First-principles data

CaKI3 (No. 127)
functional: PET-MAD-S 1.6 (machine-learned potential)
E_form: -1.92 eV per atom

Al6Co4Fe2Tm (No. 71)
functional: PBE
E_form: -0.43 eV per atom

ZrPbO3 (No. 99)
functional: PBEsol
E_form: -2.54 eV per atom

NbTi2TaSi8 (No. 38)
functional: r²SCAN
remark: doubtful: it includes the strain energy of another functional's geometry
E_form: -0.43 eV per atom

CoIn2Ag3O6 (No. 12)
functional: PBEsol
E_form: -0.99 eV per atom

NbTaNa2O6 (No. 148)
functional: SCAN
remark: doubtful: it includes the strain energy of another functional's geometry
E_form: -2.86 eV per atom

PdMn4Ca (No. 36)
functional: PBE
E_form: 0.27 eV per atom

Li2NiZrS4 (P2/m)
functional: PBE
remark: doubtful: it includes the strain energy of another functional's geometry
E_form: -1.11 eV per atom

ZrRu2 (P63/mmc)
functional: SCAN
E_form: -0.48 eV per atom

Sr2OI2 (No. 65)
functional: PBEsol
E_form: -2.08 eV per atom

ordered Hf0.25Zr0.75N (No. 65)
functional: optB88-vdW
remark: doubtful: it includes the strain energy of another functional's geometry
E_form: -2.08 eV per atom

ordered In0.5Ga0.5Sb (No. 216)
functional: PBE
E_form: -0.12 eV per atom

ordered Sc0.8In0.2N (No. 166)
functional: PBEsol
E_form: -1.64 eV per atom

Ag2CuAl (Pmm2)
functional: PBE
E_form: -0.05 eV per atom

CoNiSi2 (P4/mmm)
functional: PBE
remark: doubtful: it includes the strain energy of another functional's geometry
E_form: -0.32 eV per atom

Ag2Sr2CTe (No. 187)
functional: PW91
remark: doubtful: it includes the strain energy of another functional's geometry
E_form: -0.01 eV per atom

InAl2BN4 (Pm)
functional: PET-OMat-S (machine-learned potential)
E_form: -0.67 eV per atom

SrPbTiSnO6 (P42/mmc)
functional: PBE
E_form: -2.25 eV per atom

berlinite AlPO4 (P3121)
functional: MACE-MPA-0 (machine-learned potential)
E_form: -2.83 eV per atom
expt.: formation enthalpy -1733.4 kJ/mol (berlinite, 298.15 K)

SnCSi (No. 8)
functional: PET-MAD-S 1.6 (machine-learned potential)
E_form: 0.43 eV per atom

AlInAsSb (No. 25)
functional: PBE
E_form: -0.23 eV per atom

Hf2LaKO6 (No. 38)
functional: AM05
E_form: -3.34 eV per atom

Mn3Ge (No. 194)
functional: MACE-MPA-0 (machine-learned potential)
E_form: -0.11 eV per atom

InGaAs2 (Pmc21)
functional: PET-OMat-S+D3(BJ) (machine-learned potential)
E_form: -0.21 eV per atom